Pd8SbP2 (C2/m) / r2SCAN / ε″ (interband, 0.5 eV): 62 / ε″ (interband, 0.75 eV): 46 / ε″ (interband, 1 eV): 32 / ε″ (interband, 1.25 eV): 28 / ε″ (interband, 1.5 eV): 26 / ε″ (interband, 2 eV): 16
Sc3PS2 (P-3m1, #164) / r2SCAN / ε″ (interband, 3 eV): 5.4 / ε″ (interband, 5 eV): 6.7
ZrTiGe2Sb2 (P4mm, #99) / r2SCAN / ε″ (interband, 3 eV): 22 / ε″ (interband, 5 eV): 13
intermetallic Mg2RhBi (P4/mmm, #123) / r2SCAN / ε″ (interband, 3 eV): 7.1 / ε″ (interband, 5 eV): 5.8
ordered Ga0.6Al0.4 (Fdd2, #43) / r2SCAN / ε″ (interband, 0.5 eV): 268 / ε″ (interband, 0.75 eV): 141 / ε″ (interband, 1 eV): 90 / ε″ (interband, 1.25 eV): 64 / ε″ (interband, 1.5 eV): 51 / ε″ (interband, 2 eV): 22
intermetallic V3W4Mo (P4/mmm, #123) / r2SCAN / ε″ (interband, 0.5 eV): 41 / ε″ (interband, 0.75 eV): 32 / ε″ (interband, 1 eV): 31 / ε″ (interband, 1.25 eV): 33 / ε″ (interband, 1.5 eV): 30 / ε″ (interband, 2 eV): 25
calcium silver gallium nitride (Ca2AgGaN) (P2_1/m, #11) / r2SCAN / ε″ (interband, 3 eV): 5.4 / ε″ (interband, 5 eV): 4.8
Ag2In3Ga9 (Immm) / r2SCAN / ε″ (interband, 0.5 eV): 179 / ε″ (interband, 0.75 eV): 114 / ε″ (interband, 1 eV): 84 / ε″ (interband, 1.25 eV): 70 / ε″ (interband, 1.5 eV): 57 / ε″ (interband, 2 eV): 30
Sc5Rh6Al (Immm) / r2SCAN / ε″ (interband, 0.5 eV): 101 / ε″ (interband, 0.75 eV): 62 / ε″ (interband, 1 eV): 50 / ε″ (interband, 1.25 eV): 31 / ε″ (interband, 1.5 eV): 20 / ε″ (interband, 2 eV): 11
chromium manganese gallium nitride (CrMn6GaN2) (P4/mmm, #123) / r2SCAN / ε″ (interband, 3 eV): 13 / ε″ (interband, 5 eV): 7.8
scandium zirconium silicide (Sc3ZrSi8) (Pmm2, #25) / r2SCAN / ε″ (interband, 0.5 eV): 50 / ε″ (interband, 0.75 eV): 34 / ε″ (interband, 1 eV): 26 / ε″ (interband, 1.25 eV): 24 / ε″ (interband, 1.5 eV): 23 / ε″ (interband, 2 eV): 23
intermetallic CrPd5Au2 (I4/mmm, #139) / r2SCAN / ε″ (interband, 0.5 eV): 73 / ε″ (interband, 0.75 eV): 45 / ε″ (interband, 1 eV): 37 / ε″ (interband, 1.25 eV): 30 / ε″ (interband, 1.5 eV): 21 / ε″ (interband, 2 eV): 14
inverse perovskite Sc3AlN / r2SCAN / ε″ (interband, 0.5 eV): 0.00 / ε″ (interband, 0.75 eV): 0.00 / ε″ (interband, 1 eV): 0.57 / ε″ (interband, 1.25 eV): 9.5 / ε″ (interband, 1.5 eV): 16 / ε″ (interband, 2 eV): 24
intermetallic Mg8IrZn2 (Imm2, #44) / r2SCAN / ε″ (interband, 0.5 eV): 108 / ε″ (interband, 0.75 eV): 61 / ε″ (interband, 1 eV): 40 / ε″ (interband, 1.25 eV): 29 / ε″ (interband, 1.5 eV): 28 / ε″ (interband, 2 eV): 19
Sn (Fm-3m, #225) / r2SCAN / ε″ (interband, 0.5 eV): 2.4 / ε″ (interband, 0.75 eV): 41 / ε″ (interband, 1 eV): 31 / ε″ (interband, 1.25 eV): 24 / ε″ (interband, 1.5 eV): 21 / ε″ (interband, 2 eV): 42
niobium molybdenum carbide (Nb2Mo2C3) (C2/m, #12) / r2SCAN / ε″ (interband, 3 eV): 20 / ε″ (interband, 5 eV): 12